compound  symmetry  case  functional  remark  calculated band gap [eV]  expt.
As2FeV  Pmc21  spins up-up-down-down  WC  -  0.00  -
Ge3O8Sr5  I4mm  -  mBJ  -  2.32  -
F6NO2P  C2/m  +1% biaxial strain in the (001) plane  HSE06+D3  -  5.71  -
BH5IN  Cmc21  -  HLE17  -  5.36  -
Fr3Lu2S6Y  C2/m  at 2 GPa  HSE06  -  2.90  -
Si3GeC4  Amm2  -  HSE06  -  2.86  -
NV8  P42/mnm  -  HSE06  -  0.00  -
CH3SiNO  Pnma  +2% biaxial strain in the (001) plane, other dimensions held  RS-DDH  -  9.41  -
chalcopyrite BCuSe2  I-42d  +1% biaxial strain in the (100) plane, other dimensions held  r2SCAN  -  1.78  -
Co3PtCu  R3m  at 2.5 GPa  r2SCAN  -  0.00  -
Bi3In3SSe7  R3m  -  HSE06  -  0.00  -
ordered Sn0.8Ge0.2Te  I4/mmm  -  SCAN  doubtful: the gap is so narrow that the bands may be crossed or inverted  0.07  -
wolframite-type iron tungstate  -  +2.25% biaxial strain in the (001) plane  MVS  -  0.00  -
Cl6GaSb  C2  -  TM  -  2.96  -
C4Cl4S3  P-1  -  HISS+SOC  -  3.56  -
xenon  Im-3m  -  PBEsol  -  6.17  Xe (fcc, Fm-3m): band gap = 9.3 eV